Computed values

triclinic MgCd3Hg2Te6 [#1], Ga replacing Hg (site 1 of 2), 1/4 substitution | HSE06 | computed widest gap near the Fermi level 0.596 eV | computed gap between filled and empty levels 0.000 eV
triclinic Ga3BNAs3 [#1], neutral H in an interstitial position, calculated in a cell of 32 atoms | r²SCAN | largest shift of a host atom 0.637 Å
tetragonal Rh3Ga [#139] | PBEsol | density of states within about 0.2 eV of the Fermi level 0.821 states/eV per atom | mean Fermi velocity 2.251 10⁵ m/s
Sc2Pd5Al [Pbam], neutral N interstitial, 32-atom cell, from the pure elements | PET-MAD-S 1.6 (machine-learned potential) | formation energy 0.46 eV
MnPd2In [Fm-3m], (110) surface, 4.5 Å film | HSE06 | computed band gap 0.00 eV
monoclinic In5Al3P7Sb [#6], As replacing P (site 7 of 7), 1/14 substitution | HSE06 (remark: doubtful: it includes the strain energy of another functional's geometry) | substitution energy -0.02 eV
rhombohedral La6IrCo [#148], Ni replacing Co, 1/4 substitution | HSE06 | substitution energy -0.70 eV
rhombohedral KNaPb2Br6 [#146], neutral Na on the Pb site (site 1 of 2), calculated in a cell of 30 atoms | r²SCAN (remark: doubtful: the moment doesn't fit the electron count, so bands are partly filled on this k-mesh) | net spin moment of the cell 0.570 μB | largest spin moment on one atom 0.041 μB
MoO3-II, Cr replacing Mo, 1/8 substitution | HSE06 (remark: doubtful: it includes the strain energy of another functional's geometry) | substitution energy 3.06 eV
tetragonal Rb2TeBr6 [#87], (101) surface plane, film 6.2 angstroms in thickness | TASK | electron affinity 3.19 eV
Ti6CSb2 [P-62m], Si substituting for C, 1 in 6 | LDA (remark: doubtful: it includes the strain energy of another functional's geometry) | substitution energy -1.02 eV
orthorhombic PdCu3Ag5 [#44] | MACE-MPA-0 (machine-learned potential) | shear modulus (Hill average) 33.71 GPa | Young's modulus (Hill average) 91.17 GPa | highest zone-centre vibration of the computed cell 175.2 cm⁻¹ | energy of mixing from PdCu8 and PdAg8 in the I4/mmm structure 75.36 meV/atom | Poisson's ratio (Hill average) 0.352 | longitudinal speed of sound in a polycrystal 3.887 km/s